First-principles data

At the r2SCAN+rVV10 level, the reaction O-H* + HfCl4 → O-HfCl3* + HCl at a full inhibitor layer of 1,2-ethanedithiol (bound by ethanedithiol + OH* → C2H5S2* + H2O; 3.3 per nm²), less one molecule per cell, on a-HfO2 with an OH site density of 6.7 sites/nm² (lateral cell area: 1.19 nm²) (remark: an unconfirmed saddle; one patch of a glass that a learned potential made) shows a dTS(H–Cl), reacting atoms of 1.44 Å, a dTS(Hf–O), reacting atoms of 2.16 Å, a dTS(O–H), reacting atoms of 1.42 Å and a dTS(Hf–Cl), reacting atoms of 2.76 Å.